Calculated properties

crystal & space group & system & functional & remark & result \\
\hline
amorphous In-Ga-Zn oxide (In:Ga:Zn = 10:1:1) & - & O atom (bonded to 3 In; 3.98 Å from the defect) at an O vacancy holding one H (charge +1; as H on metal; the missing O was bonded to 3 In and 1 Zn; nearest metals In at 2.2 Å, In at 2.3 Å, Zn at 2.7 Å, In at 2.7 Å and Zn at 3.6 Å) & LAK on r2SCAN geometries & such values missed their lab check; a learned potential made the glass & oxygen-17 quadrupolar coupling C_Q 4.14 MHz \\
baddeleyite (ZrO$_{2}$) & - & Sn$_{Zr}$, net spin 1 μB at charge -1 and 0 μB at charge -2 & HISS & one charge is never the lowest (negative U); this method missed its lab check & (-/2-) level relative to the valence band maximum 4.81 eV; (-/2-) level's depth below the conduction band minimum 1.33 eV \\
formation of [Ru(CH$_{2}$N$_{5}$)$_{2}$(H$_{2}$O)$_{4}$] from [Ru(CH$_{2}$N$_{5}$)(H$_{2}$O)$_{5}$]⁺ and CH$_{2}$N$_{5}$⁻ in aqueous solution with loss of H$_{2}$O & - & ligand, in any protonation state: 5-aminotetrazolate & PBE0-D3(BJ)/SMD//B3LYP-D4 with 12 explicit outer waters & the same calculation in ωB97M-V/SMD missed its lab check; the method's mean absolute error on like measurements is 3.3 log units & log K for binding at 25 °C 7.5 \\
F-covered InP(110) at a coverage of 20.4 F atoms/nm², starting from the clean surface & - & removal of one surface atom as InF3(g), 1.47 nm² cell & r2SCAN+rVV10 & not checked against measurements; a rebuilt layer, which a real surface needn't reach; an upper bound & removal energy at the easiest site found, with any ligands taken from the surface 4.04 eV \\
dissociation of adsorbed (CH3)2NNH2 to adsorbed N(CH3)2 and NH2 on the Mo(110) surface with (CH3)3CN preadsorbed at a coverage of 2.9 nm⁻² & - & lateral cell area: 1.75 nm² & RPBE//rev-vdW-DF2 & the reactant is unbound in this method, so this means little & E$_{a}$ from the adsorbed reactant 0.77 eV \\
interstitial C defect in the near-interface region of an Al$_{2}$O$_{3}$/4H-SiC(0001) stack & - & 0.6 Å into the amorphous Al2O3 from interface 2, the C face, (000-1), of 4H-SiC against Al2O3, bonded to 1 C + 1 O at charge +2, bonded to 1 Al + 1 C + 1 O at charge -4 & HSE06 & one site in one model; one charge is only metastable; includes a wider rearrangement of the stack; this method missed its lab check; includes rebonding & vertical transition level for charge +1 to 0 above the VBM of 4H-SiC 2.43 eV; Franck-Condon shift in the final state of the +1 → 0 charge transition 4.02 eV; mass-weighted atomic displacement on charge capture or emission, ΔQ (+1/0) 21.3 amu^½ Å \\
α-cristobalite SiO$_{2}$(101) slab bearing 4.9 single silanols (≡Si-OH) per square nanometer of surface & - & band of the O-H stretch of weakly hydrogen-bonded OH bonded to Si (the lower in wavenumber of 2 such; one mode per cell) at the reacting site before the step O-H* + GaMe3 → O-GaMe2* + CH4, 1.6 nm² cell & rev-vdW-DF2 & not checked against measurements & infrared band strength per cell for out-of-plane polarisation 17 km/mol \\
TaCl$_{5}$* → TaCl$_{4}$* + Cl* on the Al-terminated Al$_{3}$Ta(110) surface with 5.0 C$_{2}$H$_{5}$/nm² preadsorbed & - & 1.4 nm² cell & harmonic transition-state theory on rev-vdW-DF2 & this method missed its lab check on clean surfaces' barriers; the layer rearranges into a higher form than its reference, and a lower one may exist; no saddle was found on the path; may be too fast, as any rise to the separated fragments isn't counted & base-10 logarithm of the forward reaction rate constant in s⁻¹ at 200 °C 4.6; base-10 logarithm of the forward reaction rate constant in s⁻¹ at 300 °C 6.4; base-10 logarithm of the forward reaction rate constant in s⁻¹ at 400 °C 7.6; log10 of the probability of reaction per impinging gas molecule at 300 °C, provided the layer does not block it -7.1 \\
Bi-doped AlN (P63mc, 2.78% of N sites substituted, 1.3×10²¹ cm⁻³) & - & periodic array of neutral dopants, at the undoped r2SCAN lattice, no spin-orbit coupling & HSE06 on r2SCAN geometries & not checked against measurements & number of free carriers per dopant atom in the host bands 0.00; calculated undoped host band gap 5.582 eV \\
In$_{2}$O$_{3}$ with an amorphous structure & - & O atom (bonded to 3 In; to 4 In without the defect; 2.86 Å from the defect) at an O vacancy holding two H (charge 0; as two H on metals; the missing O was bonded to 4 In; nearest metals In at 2.1 Å, In at 2.2 Å, In at 2.4 Å, In at 2.9 Å and In at 3.9 Å) & r²SCAN & not checked against measurements; a learned potential made the glass; with the core hole its sign may differ & initial-state O 1s core-level shift (CLS) from the mean O binding energy in the defect-free film -0.37 eV; initial-state ΔBE(O 1s) vs. the same atom without the defect -0.11 eV \\
gallium zinc oxide (amorphous, 1 Ga per 5 Zn) & - & O atom (neighbours Zn at 1.92 Å (which has 5 O), Zn at 1.94 Å (4 O), Ga at 1.95 Å (4 O), Zn at 2.02 Å (4 O); 3.64 Å from the defect) at interstitial H (charge -1; as H on metal; nearest metals Zn at 1.6 Å, Ga at 1.7 Å, Ga at 3.1 Å, Zn at 3.2 Å and Zn at 3.4 Å) & LAK ΔSCF on r2SCAN geometries & not checked against measurements; a learned potential made the glass; usually not the lowest form at this charge; without the cell's charged background, about 0.2 eV higher per unit of positive charge & O 1s chemical shift in binding energy, referenced to the average of all O sites in the defect-free film -0.06 eV \\
diffusion of the interstitial O along the coincidence interface of tetragonal WSi2(110) with N-terminated TiN(111) & - & matched at 4:9 surface cells, rotated by 0.2°, TiN strained by 1.2% and 0.4% & RPBE & the same calculation in r2SCAN missed its lab check; an idealized interface; some host atoms leave their sites in the lowest form & energy of the defect at the boundary minus that of the same defect in bulk WSi$_{2}$ -3.79 eV \\
monoclinic Ga1 In1 O4 Zn1 & P2/m, No. 10 & (Si$_{Ga}$ + V$_{Ga}$) complex, with its cations ordered, net spin 1 μB at charge +1 and 0 μB at charge 0 & r2SCAN + one-dimensional multiphonon theory with HSE06 coupling & one charge is never the lowest (negative U); the spin is unsure; such values missed their lab check badly, and real capture can be far faster & hole capture cross-section σ$_{p}$ at 300 K via direct multiphonon emission, defect charge q = 0 before capture 6e-15 cm² \\
N diffusing outward at the Ru(10$\bar{1}$1) surface & - & the most weakly bound atom of an adsorbed layer of 10.6 N atoms/nm² (7 per cell), with the others left on the surface, from its most stable site 2.15 to 4.3 Å deep to that up to 2.15 Å deep & RPBE on rescaled rev-vdW-DF2 geometries & not checked against measurements & E$_{a}$ (overall, without ZPE) 0.65 eV \\
beta-Si3N4 & P63/m & Ir on Si's site, charge +1, no free-carrier scattering, 1e20 defects/cm³, averaged over directions & HSE06 (partly with r2SCAN force constants) + T-matrix and Boltzmann transport & the same calculation in r2SCAN missed its lab check on dopants that give free carriers; the defect's scattering is probably a little low; this method makes the pure crystal's conductivity far too high & 200 K lattice thermal conductivity 62.7 W/(m·K); 400 K lattice thermal conductivity 45.1 W/(m·K); 600 K lattice thermal conductivity 35.3 W/(m·K) \\
SiOCH(CH$_{3}$)$_{2}$_ad → CH$_{3}$CH(CH$_{3}$)O_ad + Si_ad on Ti$_{5}$Si$_{3}$(0001) (mixed Si and Ti termination) & - & - & optB88-vdW//rev-vdW-DF2 & not checked against measurements; the program warned about an electronic state & reaction energy E$_{rxn}$, non-interacting separate adsorbates -1.29 eV \\
a-SiOₓ (x = 1.5, Si$_{44}$O$_{66}$ model) & - & reaction Si-O + NH3 → Si-NH2 + H-O of one molecule with one Si-O bond, mean over 3 typical bonds & rev-vdW-DF2 on r2SCAN+rVV10 geometries & the same calculation in r2SCAN+rVV10 missed its lab check on reaction energies; the glass is a bond-switching model & reaction energy ΔE referenced to the isolated molecule and the bare glass, negative if favorable 1.05 eV \\
cubic Ru1 Si1 & Pm$\bar{3}$m, No. 221 & Ti impurity, rich limits set by the pure elements or spontaneous vacancies, ignoring other compounds & RPBE on r2SCAN geometries & the same calculation in r2SCAN missed its lab check & Ru-rich equilibrium activation enthalpy of diffusion via V_Si, with its most stable site as the zero of energy 3.45 eV; Q (V_Si mechanism, equilibrium, Si-rich, from the most stable site) 3.92 eV \\
acid hydrolysis of the Ti–N bond by aqueous H$_{3}$O⁺ in the Ti(OH)$_{3}$-NHTi(OH)$_{3}$ cluster model of an oxidized titanium nitride surface & - & 3 further explicit waters, etchant at 1 mol/L, hydrolysis & PBE0-D3(BJ)/SMD//B3LYP-D4 & this method missed its lab check; no saddle was found, so a constrained structure stands in for it; includes the metal's uptake of water; the metal may hold too few waters; forms with a further bridge, which can be much lower, were left out & transition-state Gibbs energy with respect to the separated reactants (Ti–N scission, 25 °C) -5.4 kJ mol⁻¹ \\
Ge(111), with one H on each top Ge atom & - & etch step (*Ge)SiBr3 + HF(g) → *GeH + SiBr3F(g) (HF breaking the last Si-Ge back bond), 1.25 nm² cell & RPBE//r2SCAN+rVV10 & r2SCAN+rVV10 missed its lab check on barriers & activation energy from the adsorbed state 1.87 eV; transition state energy E$_{TS}$ referenced to the free reactants 1.86 eV; reverse barrier from the adsorbed products 2.93 eV \\
rutile SnO$_{2}$ & - & Zn$_{Sn}$, charge +1, spin 3/2, about Cs symmetry, nucleus: Zn with 3 O at 1.94 to 1.95 Å, part of the defect, 2.36 Å from the atom with the most spin & PBEsol on HSE06 geometries & a lower, rearranged state exists; not a gapped ground state in this method; the isotropic part lacks core polarization & isotropic hyperfine coupling constant of ⁶⁷Zn -8.02 MHz; b(⁶⁷Zn) (hyperfine convention A∥ = a + 2b) 2.25 MHz \\
wurtzite AlN & P63mc & C on N's site next to O on N's site, charge +1, spin 1/2, about C1 symmetry, nucleus: Al with 3 N at 1.86 to 1.89 Å and 1 C at 2.04 Å, 2.04 Å from the atom with the most spin & PBEsol on HSE06 geometries & the isotropic part lacks core polarization & ²⁷Al Fermi contact coupling A$_{iso}$ 40.7 MHz; ²⁷Al anisotropic hyperfine constant b (A∥ = a + 2b) 15.7 MHz \\
gaseous TeO2Cl & - & name: chlorodioxotellurium & G0W0@ωB97X-D3(BJ)//ωB97X-D3(BJ) & not checked against measurements & ionization energy of occupied level 19, counted from the highest, degenerate levels grouped 30.3 eV; ionization energy of occupied level 20, counted from the highest, degenerate levels grouped 31.7 eV \\
amorphous As2Se3 & - & reaction As-Se + NH3 → As-NH2 + H-Se of one molecule with one As-Se bond, at one 2.41 Å bond picked as typical, with the attacked As bonded to 3 Se, and the leaving Se to 2 As at an angle of 94° to the bond, in the product & r2SCAN+rVV10 & a learned potential made the glass & attacked-As Bader charge 0.84 e; leaving Se Bader charge -0.12 e; q$_{Bader}$(N of the molecule) -1.27 e; net Bader charge on the transferring H -0.04 e \\
unmodified gold (111) & - & ordered monolayer of the amine C12H27N (R-NH2 → RNH2*, R = dodecyl), 4.58 molecules per nm², 1 per cell & r2SCAN+rVV10 on rev-vdW-DF2 geometries & not checked against measurements; without the herringbone reconstruction & ΔE$_{rxn}$ per molecule (vs uncoated surface + gas, negative if favourable) -1.50 eV; WF of the uncoated surface 5.25 eV \\
inverse spinel Zn$_{2}$SnO$_{4}$ & P4$_{1}$22, No. 91 & Fe$_{Sn}$ & HSE06 & this charge state isn't settled & shortest Fe–O separation, defect charge +2 1.90 Å; off-center displacement of Fe (charge state +2) 0.38 Å; shortest Fe–O separation, defect charge +1 1.81 Å; off-center displacement of Fe (charge state +1) 0.01 Å; shortest Fe–O separation, defect charge 0 1.84 Å; off-center displacement of Fe (charge state 0) 0.01 Å \\
free-standing ZnO(110) film, zinc blende (F-43m), 10 cation layers & - & indexed on a 4.5 × 4.5 × 4.5 Å cell, 2×2 cell, with 6 H2O taken up on each face per 58 Å² cell & one-shot HSE06 on r2SCAN+rVV10 orbitals and geometries & not checked against measurements; sensitive to the arrangement of H; the k-mesh can miss a band edge & ionisation potential averaged over the two faces 6.28 eV; mean of the top- and bottom-surface EAs 3.46 eV; calculated VBM–CBM gap (counting any surface states) 2.8 eV \\
indium zinc oxide (amorphous, 5 In per 1 Zn) & - & O atom (bonded to 2 In and 1 Zn; 3.63 Å from the defect) at an O vacancy holding two H (charge 0; as two H on metals; the missing O was bonded to 3 In; nearest metals In at 2.0 Å, In at 2.3 Å, In at 2.5 Å, Zn at 2.9 Å and In at 3.4 Å) & r²SCAN & such values missed their lab check; a learned potential made the glass & oxygen-17 quadrupolar coupling C_Q 3.54 MHz; electric field gradient asymmetry parameter 0.11 \\
near-interface V_O for SiO$_{2}$ on the polar c-plane faces of 4H-SiC & - & 5.2 Å into the amorphous SiO2 from interface 1, the Si face, (0001), of 4H-SiC against SiO2, total charge 0, reaction: Si-Si + a free H atom → Si• + H-Si, or a bridge of H & HSE06 & one path at one site in one model; the climb out of an intermediate well exceeds this barrier; more than one step, with one saddle converged; not checked against measurements & forward reaction barrier 0.05 eV \\
(2×1) Si$_{0.5}$Ge$_{0.5}$(100) with one hydrogen atom chemisorbed on each atom of the surface dimers & - & etch step (*Si)2GeH2 → the surface without it + GeH2(g) (GeH2 leaving; once the site has reacted with 1 H2), at the Ge that starts bonded to H at 1.53, H at 1.54, Si at 2.39 and Si at 2.40 Å, whose 2.40 Å bond breaks, whose 2.39 Å bond breaks, 1.22 nm² cell & HSE06-D3(BJ)//r2SCAN+rVV10 with a ωB97M-V cluster correction & r2SCAN+rVV10 missed its lab check on desorption; one random arrangement of the alloy & reaction energy to separated products 4.46 eV \\
ionizing collision of an electron with a free WFCl$_{4}$ molecule producing WCl$_{4}$ + F⁺ + 2e & - & - & CCSD(T)//ωB97X-D3(BJ) & not checked against measurements & thermochemical threshold at 0 K 21.62 eV \\
Co substituting for Si at the (131) twin boundary in C54 TiSi2 & - & one solute atom per 0.73 nm², with a the shortest axis and c the longest & RPBE & not checked against measurements & Rice-Wang embrittlement energy per solute atom, signed negative for embrittlers and positive for cohesion enhancers, solute at its lowest-energy site on either fracture surface 0.47 eV \\